First-principles data

crystal  space group  case  method  result
SrZnMn(PO4)2  P-1, #2  (01-1) slab  r²SCAN+U  IP 6.38 eV
TlInS2-III  -  -  derived from AMSET without the carriers' screening of phonons (r²SCAN's bands fitted to HSE06's, with spin-orbit coupling), and from the phonons' Boltzmann equation (r²SCAN+rVV10)  peak n-type ZT at 900 K with the lattice thermal conductivity scaled from 300 K 0.741